Simulation summary

compound	system	method	remark	transition-state interatomic distance of the H–H bond made in the reaction [angstrom]	transition-state interatomic distance of the Ge–H bond broken in the reaction, smaller of two values [angstrom]	transition-state interatomic distance of the Ge–H bond broken in the reaction, larger of two values [angstrom]	ν_i(TS), lower bound [cm^-1]
otherwise clean Si(001)-2×1, with its top three layers of Ge	reaction H* + H* → H2(g) (recombinative desorption) at the two atoms of one dimer (Ge-H and Ge-H), 2.36 nm² surface cell	r2SCAN+rVV10	other bonds change too; the surface rearranged as it relaxed	1.11	1.69	2.02	1177